| compound | symmetry | theory | density [g/cm³] | energy above competing phases [meV/atom] | cohesive energy [eV/atom] |
|---|---|---|---|---|---|
| Si4BAsO12 | P1 | r2SCAN | 3.06 | 42 | 6.01 |